When a surface Ni atom (bonded to 6 Al and 4 Ni, and to C and S of the adsorbate; 0.1 Å below the adsorbate-free surface's top heavy atom) beside intact adsorbed COS on bare (110) face of NiAl (adsorption density 1.08 nm⁻²) is calculated with r2SCAN on r2SCAN+rVV10 geometries (remark: at best metastable, as a reacted form is lower), the Bader charge on Ni in the ground state is -1.12 e and the QTAIM charge of Ni in the presence of the core hole, including the hole's charge is -0.43 e.